DFT results

According to DFT-PBE, GaIn3P2As2 (P-4m2) has a volume of 26.6 Å³ per atom.